Calculated properties

| Formula | Case | Method | Remark | Change in the ferromagnetic slab's spin moment on coating [μB per molecule] |
|---|---|---|---|---|
| bare Ni(111) | ordered monolayer of the alkyne C10H18 (R-C≡CH → RCC* + ½ H2, R = octyl), 5.5 molecules per nm², 2 per cell | BEEF-vdW on rev-vdW-DF2 geometries | not checked against measurements; uncertain by about 0.2 μB | -1.0 |